- hexagonal B2 Ti1 (P6/mmm, No. 191), vacancy-mediated Mn diffusion, on Ti's site, paired with a vacancy of Ti: RPBE on r2SCAN geometries magnetic moment of Mn at the transition state 2.08 μB